DFT results

We ran HSE06 on r2SCAN geometries on carbon replacing germanium at the Shockley partial of 30° character in germanium (Fd3̄m, cubic) (Burgers vector 1/6⟨112⟩, line along ⟨110⟩, glide plane (111), core structure: glide set, with its core atoms paired along the line, one defect per 16.1 Å of line) (remark: not checked against measurements; an electronic state is unsure) and found that its stable q (core site, E_F − E_V = E_g/2) is 0.00 e and its equilibrium charge state q in the bulk for E_F = E_VBM + E_g/2 is 0.00 e. We ran r2SCAN ΔSCF on r2SCAN+rVV10 geometries on a Cl atom (bonded to 3 Ir of the surface) of reacted MoOCl4 (split into Cl3MoO (on Ir) and Cl (on Ir)) on uncovered (111) face of iridium (coverage 0.98 per nm²) (remark: its lab check passed, but had no case like this; other products may be lower) and found that its Cl 2p3/2 core-level binding energy (CLBE, Fermi-level reference, aligned to one measured peak) is 198.72 eV. We ran B2GP-PLYP-D3(BJ)//ωB97X-D3(BJ) on the gas-phase bond fission of CrBr₃ yielding CrBr₂ + Br (remark: not checked against measurements) and found that its bond dissociation energy at 0 K is 2.31 eV. We ran CCSD(T)//ωB97X-D3(BJ) on the gas-phase dissociation Mg(CF3)Cl → Mg(CF3) + Cl (remark: not checked against measurements) and found that its bond dissociation energy at 0 K is 4.75 eV. When Ge-doped β-Ga₂O₃ (C2/m, 8.33% of Ga sites substituted, 3.2×10²¹ cm⁻³) (periodic array of neutral dopants, site beside 4 O, at the undoped r2SCAN lattice, site symmetry m, no spin-orbit coupling) is calculated with LAK on r2SCAN geometries (remark: not checked against measurements; another form is close in energy, and other methods may prefer it; the Fermi level is uncertain), the Fermi level relative to the conduction band minimum is 1.828 eV. When Ge on Sb's site in zinc-blende GaSb (F-43m) (charge -1, no free-carrier scattering) is calculated with PBEsol (partly with r2SCAN force constants) + T-matrix and Boltzmann transport (remark: the same calculation in r2SCAN missed its lab check on dopants that give free carriers; the defect's scattering is probably a little low; the host's gap nearly or wholly closes in this functional), the lattice heat conductivity for 1 × 10¹⁷ defects per cubic centimetre at 300 K is 29.9 W m⁻¹ K⁻¹, the κ_L at 300 K with 1 × 10¹⁸ defects/cm³ is 29.9 W m⁻¹ K⁻¹, the phononic thermal conductivity at 300 K with 1 × 10¹⁹ defects per cubic centimetre is 29.4 W m⁻¹ K⁻¹, the lattice contribution to the thermal conductivity at 300 K with 1 × 10²⁰ defects per cm³ is 25.6 W m⁻¹ K⁻¹ and the lattice thermal conductivity κ_L (300 K, 1e21 defects/cm³) is 14.7 W m⁻¹ K⁻¹. We ran RPBE on S substituting for Al at the metastable form of the coincidence interface of IrAl(110) with O-terminated α-quartz SiO2(0001) (one solute atom per 1.27 nm², matched at 10:6 surface cells, rotated by 0°, SiO2 strained by 1.4% and -0.6%) (remark: the same calculation in r2SCAN missed its lab check; an idealized interface, with no sites tried inside the SiO2; the partner has distorted; the clean interface may be only metastable; the conductor would break within itself first; the fracture surfaces are metastable; the bare oxygen-rich face may have a lower form) and found that its Rice-Wang ΔW_sep per solute, solute retained on the cleaved IrAl surface (< 0 embrittling) is -2.57 eV. When SiH2OC(CH3)(CHC(CH3)(O)) adsorbed on Ni/Si-terminated NiSi(111) is calculated with RPBE//rev-vdW-DF2 (remark: the same calculation in rev-vdW-DF2 missed its lab check), the formation energy relative to CH₄(g), H₂O(g), SiH₄(g) and H₂(g) is 5.42 eV. When Mo(CH₃NCH₂)(N(CH₃)₂) on the Si-termination of Mo₃Si(110) is calculated with rev-vdW-DF2 (remark: this method missed its lab check), the ΔE_f [Mo(s), CH₄(g), NH₃(g), H₂(g) reference] is 2.59 eV. We ran r2SCAN + Boltzmann transport with a constant mean free path on L12 Cu₃Pd (Pm3̄m, cubic) (r2SCAN structure) (remark: this method missed its lab check) and found that its 1/(e·abs(mean R_H)) at 295 K is 14.3 ×10²² cm⁻³ and its Hall mobility per nm of mean free path at 295 K is 0.541 cm² V⁻¹ s⁻¹. We ran r2SCAN+rVV10 on the reaction Hf(hfac)3* + Hhfac(g) → Hf(hfac)4* + H* (on O) at a top Hf atom (originally bonded to 5 O) on bare amorphous HfO2 (1.19 nm² cell) (remark: not checked against measurements; a state may be metastable; crowded by its periodic images; one patch of a glass that a learned potential made) and found that its energy of reaction for ligand uptake is -0.98 eV. When Bernal-stacked bilayer BN in the parallel Ab Bc configuration (at +4% biaxial strain, sites lettered from the bottom, anions in capitals) is calculated with HSE06-D3(BJ) on r2SCAN+rVV10 geometries (remark: not checked against measurements), the electrostatic potential jump from the vacuum below to the vacuum above is 134.7 mV. We ran PBE0-D3(BJ)//ωB97X-D3(BJ) on the gas-phase ion-pair formation e⁻ + AlF3(thf) → AlF3⁻ + THF⁺ + e⁻ (thf: tetrahydrofuran) (remark: not checked against measurements) and found that its thermodynamic energy threshold E_thr at 0 K is 9.62 eV. We ran DD-RSH-CAM on B on Mg's site in MgO (Fm-3m) (remark: this method missed its lab check on levels) and found that its ZPL for capture of a valence-band hole (initial charge state 0) is 7.25 eV, its Franck-Condon shift d_FC for capture of a hole by a center of charge 0 is 2.19 eV, its mean phonon energy ħω for hole capture at q = 0 is 91 meV, its lower bound on the Huang–Rhys factor S for hole capture in charge state 0 is 24.1, its classical hole capture barrier (q = 0) is 2.93 eV and its luminescence peak if a centre of charge 0 captures a hole radiatively is 5.07 eV. We ran r2SCAN on an In atom (neighbours O at 2.05, 2.09, 2.36 and 2.43 Å; H at 1.69 Å; nearest metal Ga at 3.12 Å; 1.69 Å from the defect) at an O vacancy holding two H (charge 0; as two H on metals; the missing O was bonded to 2 In and 1 Ga; nearest metals In at 2.0 Å, Ga at 2.0 Å, In at 2.9 Å, Ga at 3.6 Å and Ga at 3.9 Å) in am-InGaZnO₄ (remark: such values missed their lab check, which had only other elements; a learned potential made the glass; includes a lasting rearrangement of the glass) and found that its QCC C_Q for In-115 is -570 MHz and its electric field gradient asymmetry parameter is 0.53. When O-deficient, Mg-doped monoclinic HfO₂ (P21/c), 3.12% of cation sites holding Mg and 1.56% of O sites empty for charge neutrality (clamped to the polar phase's (111) plane at +3% biaxial strain, in its own lowest orientation, one quasi-random Hf31MgO63 cell) is calculated with r2SCAN (remark: not checked against measurements), the average low-frequency dielectric constant at constant strain is 18.6, the static ε_zz at fixed strain, z along the film normal, the long axis at about 55° and the twofold axis at about 55° to z, and z within the obtuse angle is 19.2, the tr(ε_∞)/3 is 4.59, the lowest principal low-frequency permittivity at constant strain, electronic plus ionic is 15.2, the ε_2^S (static, ε_1^S ≤ ε_2^S ≤ ε_3^S, principal values) is 19.6 and the maximum principal static dielectric constant, strain-clamped is 21.1.